LiPtAlSi [F-43m]
functional: DFT (r2SCAN)
calculated band gap: 0.00 eV